First-principles data

Crystal & Symmetry & System & Method & Result \\
\hline
GaSiTe & R-3m & - & r2SCAN+D4 & bulk modulus B0 33 GPa \\
Ti9Nb9Zn17Ga37 & #71 & (010) face & r²SCAN & surface energy 1.31 J/m2 \\
BaCoO2 & #152 & - & r2SCAN+U & calculated smallest direct band-gap energy Eg,dir 1.91 eV \\
Ti2TcBe & P4/mmm & (102) surface & r²SCAN & surface energy 2.51 J/m2 \\
MnCu3P2 & #166 & - & r²SCAN & elastic shear modulus 28 GPa; E 72 GPa \\
lanthanum yttriate & #73 & - & HSE06 & calculated smallest direct band-gap energy Eg,dir 5.24 eV; calculated band gap with SOC 5.22 eV; density ρ 5.55 g cm⁻³; decomposition energy ΔEd (compound minus competing phases) 32 meV per atom \\
Pu4Ge3 & I-43d & - & r²SCAN & elastic shear modulus 37 GPa; E 92 GPa \\
AgCuSb2S4 & #26 & - & r2SCAN+D4 & magnetic moment per atom 0.00 μ_B/atom \\
In3AsSe6 & P-1 & (010) surface & r2SCAN+rVV10 & electron affinity (semilocal DFT) 4.58 eV; IE (semilocal DFT) 5.30 eV \\
strontium yttrium niobate & #14 & Cl_i defect & r2SCAN, against HSE06's band edges & donor energy level below the bottom of the conduction band 2.80 eV; acceptor ionization energy 2.09 eV; ionization energy of the deepest defect level, measured from the nearer band edge 2.09 eV \\
Fe35Ga2Al7Si26 & R-3 & neutral Fe vacancy, Fe-rich & r²SCAN & E_f 0.93 eV \\
Ca3TeSeS & #156 & (01-12) face & r2SCAN+rVV10 & surface energy 0.51 J/m2 \\
Zn3PdO4 & P42/mmc & - & r²SCAN & bulk modulus B0 157 GPa \\
Na3SbO & P-1 & - & r2SCAN+rVV10 & calculated smallest direct band-gap energy Eg,dir 1.04 eV \\
LiSiO(OH)3 & #7 & - & r2SCAN+D4 & magnetic moment per atom 0.00 μ_B/atom \\
Ti2Ge3N & #194 & - & PBEsol & magnetic moment per atom 0.00 μ_B/atom \\